With PBE, we obtain for Mg2N2Zn (P-3m1, trigonal) (remark: without LO-TO splitting) a top optical phonon of 519 cm-1.
Calculations on GeO3Zr (Amm2, orthorhombic) with PET-OMat-S (machine-learned potential) (remark: without LO-TO splitting) yield a top optical phonon of 595 cm-1.
With PBEsol, we obtain for BHfW (P3m1, trigonal) (remark: without LO-TO splitting) a top optical phonon of 656 cm-1.
Calculations on cubic Cl3CsHg (uniaxial strain ε = +1.5% along [110]) with PBE (remark: without LO-TO splitting) yield a top optical phonon of 194 cm-1.